Calculated properties

Task: estimate the PBEsol result for SrCaHfPbO6 (space group F-43m).
Answer: volume per atom 14 Å^3/atom